bare TiN(100), reaction [C6H13S]* + Mo(CO)6 → [C6H13S]Mo(CO)5* + CO at a full inhibitor layer of hexanethiol (bound by HexSH → C6H13S* + ½ H2; 5.6 per nm²), 1.78 nm² cell, gas at 10 Pa / transition-state theory on rev-vdW-DF2//r²SCAN+rVV10 (remark: not checked against measurements; from a constrained structure, not a true saddle; its electronic state is in doubt; with estimated vibrations) / Arrhenius activation energy of the reaction from the adsorbed state at 250 °C 6.10 eV / log10 of the rate constant from the adsorbed state in s⁻¹ at 250 °C -48.2
clean (100) surface of copper, reaction Ru(EtCp)2 → Ru(EtCp)* + EtCp* (Ru(EtCp)2 = bis(ethylcyclopentadienyl)ruthenium), 1.01 nm² cell, gas at 10 Pa / transition-state theory on r²SCAN+rVV10 (remark: this method missed its lab check on sticking probabilities; crowded by its periodic images; with estimated vibrations) / log10 of the net rate per site in s⁻¹ at 150 °C, ignoring competing reactions -7.8 / log10 of the net rate per site in s⁻¹ at 250 °C, ignoring competing reactions -5.8 / log10 of the net rate per site in s⁻¹ at 350 °C, ignoring competing reactions -5.0 / log10 of the net rate per site in s⁻¹ at 450 °C, ignoring competing reactions -4.3
aminated monoclinic HfO₂(001) surface with 3.8 NH₂ and 3.8 OH groups per nm² (all in bridging sites), reaction MoO2Cl2 → MoO2Cl* + Cl*, 1.06 nm² cell / r²SCAN+rVV10 (remark: the slab has a lower form) / final-state (FS) bond length of the new Mo–N bond 2.09 Å / final-state (FS) bond length of the new Cl–Hf bond 2.61 Å
clean (110) surface of tungsten, reaction Ru(acac)3 → Ru(acac)2* + acac* (Ru(acac)3 = tris(acetylacetonato)ruthenium), 1.48 nm² cell, gas at 10 Pa / transition-state theory on rev-vdW-DF2//r²SCAN+rVV10 (remark: this method missed its lab check on sticking probabilities; a higher saddle may lie on the way; a lower path may exist; a structure isn't fully relaxed; crowded by its periodic images; the adsorbed molecule has a nearly broken bond) / Arrhenius activation energy of the reaction from the adsorbed state at 250 °C 1.48 eV / log10 of the rate constant from the adsorbed state in s⁻¹ at 250 °C 0.7 / log10 of the forward rate per site in s⁻¹ at 250 °C, ignoring the reverse reaction 0.7
amorphous Si₃N₄ with 4.3 NH₂ and 4.3 NH per 100 Å² of surface, reaction N-H* + Hf(NMe2)4 → N-Hf(NMe2)3* + HNMe2 (Hf(NMe2)4 = tetrakis(dimethylamido)hafnium) at a full inhibitor layer of pinacolborane (bound by HBpin + H* → BC6H12O2* + H2; 1.7 per nm²), 1.16 nm² cell / ωB97M-V//r²SCAN+rVV10 (remark: not checked against measurements; its edge-sharing tetrahedra may be unusually reactive; one patch of a glass that a learned potential made; the slab has a lower form) / TS energy relative to separated reactants 0.24 eV / activation energy Ea referenced to the adsorbed state 1.23 eV / transition-state destabilization by the inhibitor (positive if raised), inhibited minus uninhibited surface at their respective best sites 1.23 eV / final-state energy with products adsorbed, relative to reactants at infinite separation 0.10 eV / E(separated products) − E(separated reactants) 0.69 eV
amorphous SiO₂ with 4.1 OH per 100 Å² of surface, reaction Ir(MeCp)(chd) → Ir(MeCp)* + chd (Ir(MeCp)(chd) = (1,3-cyclohexadiene)(methylcyclopentadienyl)iridium), 1.45 nm² cell, gas at 10 Pa / transition-state theory on optB88-vdW//r²SCAN+rVV10 (remark: r2SCAN+rVV10 missed its lab check on sticking probabilities; one patch of a glass that a learned potential made; the products lie above the transition state; the slab has a lower form; with estimated vibrations) / log10 of the rate constant from the adsorbed state in s⁻¹ at 250 °C -5.7
clean NiAl(110), reaction MoOCl4 → MoOCl3* + Cl*, 0.92 nm² cell / r²SCAN+rVV10 (remark: not checked against measurements) / final-state energy with products adsorbed, relative to reactants at infinite separation -3.51 eV
bare Ru(0001), RuO4 adsorbed on a full inhibitor layer of 1-hexyne (bound by BuCCH → C6H9* + ½ H2; 6.3 per nm²), 1.57 nm² cell, gas at 10 Pa / transition-state theory on r²SCAN+rVV10 (remark: not checked against measurements; the adsorbed precursor is ionized, so this holds only at about one per cell; with estimated vibrations) / log10(θ) at adsorption-desorption equilibrium for the intact molecule, 250 °C, reactions ignored -4.3
Si(100)-2×1 fully covered by H–Si–Si–NH₂ dimers with the same orientation along the row, reaction Si-H* + MoCl5 → Si-Cl* + MoHCl4 at a full inhibitor layer of butanethiol (bound by BuSH + NH2* → C4H9S* + NH3; 3.4 per nm²), 1.18 nm² cell, gas at 10 Pa / transition-state theory on r²SCAN+rVV10 (remark: not checked against measurements; from a constrained structure, not a true saddle; the true top may be higher; with estimated vibrations) / log10 of the first-order pre-exponential factor for reaction of the adsorbed species in s⁻¹ at 400 °C 10.6 / log10 of the rate constant from the adsorbed state in s⁻¹ at 400 °C 6.2 / decadic logarithm of the reverse reaction rate constant, k in s⁻¹, at 400 °C 8.7 / log10 of the reactive uptake coefficient at 400 °C -6.5
a-WO₃ surface (4.1 OH nm⁻²) representing the native oxide of tungsten, tetrakis(dimethylamido)hafnium adsorbed on a full inhibitor layer of 3-hexyne (bound by hexyne + H* → C6H11*; 2.7 per nm²), 1.46 nm² cell / transition-state theory on r²SCAN+rVV10 (remark: not checked against measurements; a structure isn't fully relaxed; one patch of a glass that a learned potential made; with estimated vibrations) / Arrhenius desorption activation energy of the intact molecule at 250 °C 0.64 eV / log10 of the frequency factor for molecular desorption in s⁻¹ at 250 °C 19.1 / log10 of the rate constant for non-dissociative desorption in s⁻¹ at 150 °C 11.5 / log10 of the rate constant for non-dissociative desorption in s⁻¹ at 250 °C 13.0
clean (110) surface of molybdenum, reaction Ru(cymene)(chd) → Ru(chd)* + cymene* (Ru(cymene)(chd) = (1,3-cyclohexadiene)(p-cymene)ruthenium), 1.12 nm² cell / optB88-vdW//r²SCAN+rVV10 (remark: not checked against measurements) / ΔE_rxn (separated reactants → adsorbed products, surface annealed) -3.35 eV
hydroxylated wurtzite ZnO(0001), with 5.6 bridging OH per nm², reaction O-H* + Ru(EtCp)2 → O-Ru(EtCp)* + EtCpH (Ru(EtCp)2 = bis(ethylcyclopentadienyl)ruthenium) at a full inhibitor layer of aniline (bound by aniline + OH* → C6H6N* + H2O; 4.9 per nm²), less one molecule per cell,, 1.44 nm² cell, gas at 10 Pa / transition-state theory on rev-vdW-DF2//r²SCAN+rVV10 (remark: not checked against measurements; from a constrained structure, not a true saddle; the final products' energy is unknown; the polar slab has an unscreened field; with estimated vibrations) / log10 of the net rate per site in s⁻¹ at 150 °C, ignoring competing reactions -61.8 / log10 of the net rate per site in s⁻¹ at 250 °C, ignoring competing reactions -50.3 / log10 of the net rate per site in s⁻¹ at 350 °C, ignoring competing reactions -42.4
native oxide of molybdenum, modeled as amorphous MoO₃ with 4.1 OH per nm², reaction O-H* + Ru(EtCp)2 → O-Ru(EtCp)* + EtCpH (Ru(EtCp)2 = bis(ethylcyclopentadienyl)ruthenium) at a full inhibitor layer of pyridine (bound by pyridine → C5H4N* + H*; 2.0 per nm²), 1.46 nm² cell, gas at 10 Pa / transition-state theory on rev-vdW-DF2//r²SCAN+rVV10 (remark: not checked against measurements; a higher saddle may lie on the way; no saddle was found; one patch of a glass that a learned potential made; the products lie above the transition state; with estimated vibrations) / log10 of the reactive uptake coefficient at 250 °C -12.1
amorphous Al₂O₃ with 7.2 OH per 100 Å² of surface, reaction O-H* + WOCl4 → O-WOCl3* + HCl at a full inhibitor layer of (dimethylamino)trimethylsilane (bound by SiMe3(NMe2) + H* → SiC3H9* + C2H7N; 2.7 per nm²), less one molecule per cell,, 1.11 nm² cell / ωB97M-V//r²SCAN+rVV10 (remark: not checked against measurements; one patch of a glass that a learned potential made; the slab has a lower form) / TS energy relative to separated reactants -0.82 eV / activation energy Ea referenced to the adsorbed state 0.62 eV / transition-state destabilization by the inhibitor (positive if raised), inhibited minus uninhibited surface at their respective best sites 0.54 eV / final-state energy with products adsorbed, relative to reactants at infinite separation -1.61 eV / E(separated products) − E(separated reactants) -1.37 eV
hydroxylated rutile SnO2(110), with 4.7 terminal OH and 4.7 bridging OH per nm², reaction O-[C3H9Si]* + Hf(NMe2)4 → O-Hf(NMe2)3* + [C3H9Si]NMe2 (Hf(NMe2)4 = tetrakis(dimethylamido)hafnium) at a full inhibitor layer of (dimethylamino)trimethylsilane (bound by SiMe3(NMe2) + H* → SiC3H9* + C2H7N; 2.3 per nm²), less one molecule per cell,, 1.29 nm² cell, gas at 10 Pa / transition-state theory on r²SCAN+rVV10 (remark: not checked against measurements; from a constrained structure, not a true saddle; other bonds change too; sensitive to the slab's thickness; with estimated vibrations) / log10 of the first-order pre-exponential factor for reaction of the adsorbed species in s⁻¹ at 250 °C 9.9 / log10 of the rate constant from the adsorbed state in s⁻¹ at 250 °C -18.2
clean Mo(110) vs. AlN(0001) with 75% of the top-layer Al atoms capped by NH₂ and the other 25% by NH₃, initial uptake of bis(ethylbenzene)molybdenum with no inhibitor, precursor at 10 Pa / transition-state theory on rev-vdW-DF2//r²SCAN+rVV10 (no better than guessing on published processes) (remark: this method missed its lab check on sticking probabilities; first steps on ideal surfaces, not a film's selectivity; this approach missed its lab check on selectivity; uptake on AlN is rough; uptake on Mo(110) may be too high) / log10 uptake rate on Mo(110) minus log10 uptake rate on AlN at 150 °C 18.8 / log10 uptake rate on Mo(110) minus log10 uptake rate on AlN at 250 °C 15.9 / log10 uptake rate on Mo(110) minus log10 uptake rate on AlN at 350 °C 13.9